First-principles data

## a-HfSiO4 covered by largely disordered MoSr, interfacial oxygen 2 nm⁻²
r2SCAN results
remark: a learned potential made the glass
Φ_m of the separated electrode: 2.658 eV
unrelaxed work of adhesion: 2.517 J/m²

## crystalline MgNb on amorphous HfSiO4 with 7 O/nm² between them
r2SCAN results
remark: a learned potential made the glass
Φ_m of the separated electrode: 3.305 eV
unrelaxed work of adhesion: 1.885 J/m²

## a-Al2O3 covered by largely disordered MgTc, interfacial oxygen 2 nm⁻²
r2SCAN results
remark: a learned potential made the glass
Φ_m of the separated electrode: 3.909 eV
unrelaxed work of adhesion: 3.714 J/m²

## a-Al2O3 covered by crystalline AuIr
r2SCAN results
remark: a learned potential made the glass
Φ_m of the separated electrode: 5.394 eV
unrelaxed work of adhesion: 0.962 J/m²

## crystalline Ta3ZrN4 on amorphous HfO2 with 2 O/nm² between them
r2SCAN results
remark: a learned potential made the glass
Φ_m of the separated electrode: 5.623 eV
unrelaxed work of adhesion: 1.945 J/m²

## crystalline HfNbN2 on amorphous HfO2 with 2 O/nm² between them
r2SCAN results
remark: a learned potential made the glass
Φ_m of the separated electrode: 4.972 eV
unrelaxed work of adhesion: 4.302 J/m²

## a-HfO2 covered by largely disordered Al3Ti, interfacial oxygen 4.5 nm⁻²
r2SCAN results
remark: a learned potential made the glass
Φ_m of the separated electrode: 4.379 eV

## a-Al2O3 covered by MoSi
r2SCAN results
remark: a learned potential made the glass
Φ_m of the separated electrode: 4.425 eV
unrelaxed work of adhesion: 1.087 J/m²

## a-HfO2 covered by crystalline Ti3Ir, interfacial oxygen 7 nm⁻²
r2SCAN results
remark: a learned potential made the glass
Φ_m of the separated electrode: 4.135 eV
unrelaxed work of adhesion: 4.410 J/m²

## a-ZrO2 covered by Re3Mn
r2SCAN results
remark: a learned potential made the glass
Φ_m of the separated electrode: 4.417 eV
unrelaxed work of adhesion: 3.020 J/m²

## largely disordered Zr3Ba on amorphous HfO2
r2SCAN results
remark: a learned potential made the glass
Φ_m of the separated electrode: 2.679 eV
unrelaxed work of adhesion: 3.341 J/m²

## crystalline Hf3TiC4 on amorphous Al2O3 with 7 O/nm² between them
r2SCAN results
remark: a learned potential made the glass
Φ_m of the separated electrode: 4.736 eV

## a-ZrO2 covered by crystalline Re3Ti, interfacial oxygen 4.5 nm⁻²
r2SCAN results
remark: a learned potential made the glass
Φ_m of the separated electrode: 5.239 eV
unrelaxed work of adhesion: 3.478 J/m²

## a-ZrO2 covered by LaNb
r2SCAN results
remark: a learned potential made the glass
Φ_m of the separated electrode: 2.783 eV
unrelaxed work of adhesion: 3.370 J/m²

## a-ZrO2 covered by largely disordered Be3Nb
r2SCAN results
remark: a learned potential made the glass
Φ_m of the separated electrode: 4.021 eV
unrelaxed work of adhesion: 3.488 J/m²

## a-HfO2 covered by crystalline NiOs, interfacial oxygen 2 nm⁻²
r2SCAN results
remark: a learned potential made the glass
Φ_m of the separated electrode: 5.754 eV
unrelaxed work of adhesion: 2.064 J/m²

## a-ZrO2 covered by crystalline Ti3WN4, interfacial oxygen 7 nm⁻²
r2SCAN results
remark: a learned potential made the glass
Φ_m of the separated electrode: 6.163 eV

## MgNi on amorphous Al2O3
r2SCAN results
remark: a learned potential made the glass
Φ_m of the separated electrode: 3.297 eV
unrelaxed work of adhesion: 1.611 J/m²

## a-ZrO2 covered by crystalline W3TaN4, interfacial oxygen 4.5 nm⁻²
r2SCAN results
remark: a learned potential made the glass
Φ_m of the separated electrode: 6.054 eV

## a-Al2O3 covered by Pt3Co
r2SCAN results
remark: a learned potential made the glass
Φ_m of the separated electrode: 5.267 eV
unrelaxed work of adhesion: 1.282 J/m²

## a-HfO2 covered by crystalline VN, interfacial oxygen 7 nm⁻²
r2SCAN results
remark: a learned potential made the glass
Φ_m of the separated electrode: 5.883 eV

## a-Al2O3 covered by largely disordered Cd, interfacial oxygen 2 nm⁻²
r2SCAN results
remark: a learned potential made the glass
Φ_m of the separated electrode: 4.879 eV
unrelaxed work of adhesion: 2.055 J/m²

## a-Al2O3 covered by CoOs
r2SCAN results
remark: a learned potential made the glass
Φ_m of the separated electrode: 4.796 eV
unrelaxed work of adhesion: 1.773 J/m²

## a-HfO2 covered by crystalline Ti3TaC4, interfacial oxygen 4.5 nm⁻²
r2SCAN results
remark: a learned potential made the glass
Φ_m of the separated electrode: 5.053 eV

## a-HfO2 covered by crystalline NbN
r2SCAN results
remark: a learned potential made the glass
Φ_m of the separated electrode: 2.911 eV
unrelaxed work of adhesion: 2.153 J/m²

## a-Al2O3 covered by largely disordered CrY
r2SCAN results
remark: a learned potential made the glass
Φ_m of the separated electrode: 2.840 eV
unrelaxed work of adhesion: 4.410 J/m²

## a-Al2O3 covered by largely disordered AlZr, interfacial oxygen 4.5 nm⁻²
r2SCAN results
remark: a learned potential made the glass
Φ_m of the separated electrode: 3.639 eV

## a-HfO2 covered by crystalline WZrC2, interfacial oxygen 2 nm⁻²
r2SCAN results
remark: a learned potential made the glass
Φ_m of the separated electrode: 5.058 eV
unrelaxed work of adhesion: 3.540 J/m²

## a-HfSiO4 covered by largely disordered Tl, interfacial oxygen 2 nm⁻²
r2SCAN results
remark: a learned potential made the glass
Φ_m of the separated electrode: 3.717 eV
unrelaxed work of adhesion: 1.461 J/m²

## a-ZrO2 covered by Mo3Ti
r2SCAN results
remark: a learned potential made the glass
Φ_m of the separated electrode: 3.906 eV
unrelaxed work of adhesion: 3.327 J/m²

## a-ZrO2 covered by Sr3W
r2SCAN results
remark: a learned potential made the glass
Φ_m of the separated electrode: 2.690 eV

## a-ZrO2 covered by Nb3Sb
r2SCAN results
remark: a learned potential made the glass
Φ_m of the separated electrode: 3.949 eV
unrelaxed work of adhesion: 1.294 J/m²